Within DD-PBE0 on HSE06 geometries, the Se_{Si}-Ga_{Si} associate in Si (charge 0, spin 1/2, about C3v symmetry, nucleus: Se with 3 Si at 2.49 Å and 1 Ga at 2.63 Å, part of the defect, 2.49 Å from the atom with the most spin) (remark: probably depends on the cell's size; the isotropic part lacks core polarization) is found to have a ⁷⁷Se isotropic hyperfine constant a_iso of 1190 MHz and a ⁷⁷Se dipolar hyperfine constant T (A∥ = A_iso + 2T) of 11.8 MHz.